Simulation summary

With DFT-HSE06, we obtain for Na2MgZrSe4 (space group No. 10) (+1% biaxial strain parallel to (010)) a calculated bandgap energy of 1.46 eV.

Calculations on RhIr2 (space group No. 164) with DFT-PBEsol yield a near-Fermi-level density of states (DOS, window half-width ≈ 0.2 eV) of 0.974 states/eV per atom, a Fermi velocity averaged over the Fermi surface of 6.347 10⁵ m/s, a ħω_p (directional average) of 9.615 eV, an unscreened plasma energy in the basal plane of 9.844 eV, a c-axis unscreened plasma energy of 9.138 eV and a direction-averaged ρλ of 4.013 10⁻¹⁶ Ω m².

Calculations on HfSeTe (space group P3m1) (+3.6% uniaxial strain along [11-20], other dimensions held) with r2SCAN+D3(BJ) yield a mean nearest-neighbor separation of 2.760 Å, a shortest Te–neighbor distance in the first coordination shell of 2.857 Å and a distance from Te to its farthest first-shell neighbor of 2.908 Å.

With DFT-r2SCAN, we obtain for Na2CsNbO4 (space group No. 121) (lattice fixed to that of Na2TlNbO4) a mean nearest-neighbor separation of 2.093 Å and a ⟨dNN⟩ (Cs site, 8-fold coordination) of 2.994 Å.

With PET-OMat-S+D3(BJ) (machine-learned potential), we obtain for Sr2H4SeS3 (space group No. 8) (uniaxial strain ∥ [001]: -3%, transverse dimensions constant) a strain energy of 2.315 meV atom⁻¹ and a uniaxial stress (tension positive) of -1.138 GPa.

Calculations on In2B2P3As (space group R3m) with DFT-PBEsol yield a lowest optical phonon frequency at Γ (imaginary shown as negative) of 23.95 cm^-1.

Calculations on Cu6In2N (space group Fm-3m) with r2SCAN+SOC yield a calculated bandgap energy of 0.00 eV.

Calculations on Sc2RhNi (space group No. 123) with r2SCAN-L yield a near-Fermi-level density of states (DOS, window half-width ≈ 0.2 eV) of 0.520 states/eV per atom and a Fermi velocity averaged over the Fermi surface of 4.837 10⁵ m/s.

Calculations on Ta2V3 (space group Fmmm) (at 8 GPa) with DFT-r2SCAN yield an atomic volume of 14.7 Å3/atom.

Calculations on Ca3Cu2Ga (space group No. 123) with DFT-PBEsol yield a calculated density of 3.986 g cm⁻³, a mean nearest-neighbor separation of 3.042 Å, an a of 3.485 Å, a cell parameter along the c axis of 10.88 Å and a ⟨dNN⟩ (Cu site, 8-fold coordination) of 3.031 Å.

Calculations on Cu2ZnSiS2Se2 (space group No. 42) (-3% biaxial strain parallel to (001)) with DFT-PBEsol yield an atomic volume of 18.6 Å3/atom.

Calculations on Ta2AlB (space group P63/mmc) with N12 yield an atomic volume of 14.9 Å3/atom.